DFT results

DFT-r2SCAN predicts that a neutral palladium-on-nickel antisite (Pd$_{\mathrm{Ni}}$) (site 5 of 5) in orthorhombic PtPd$_2$Ni$_5$ intermetallic in Pmm2, no. 25 (32 atoms per supercell) has a mean density of states in a window of roughly ±0.4 eV centred on E$_F$ of 1.054 states/eV per atom, a spin polarisation in the vicinity of the Fermi level of -68.90 %, a net spin magnetization integrated over the cell of 20.33 μB and a largest atomic spin magnetic moment of 0.940 μB.

DFT-PBEsol predicts that the neutral nitrogen vacancy (V$_{\mathrm{N}}$) (site 2 of 3) in hexagonal hafnium molybdenum nitride Hf$_5$MoN$_6$ in P$\bar{6}$m2, no. 187 (48 atoms per supercell) has a mean density of states in a window of roughly ±0.4 eV centred on E$_F$ of 0.403 states/eV per atom.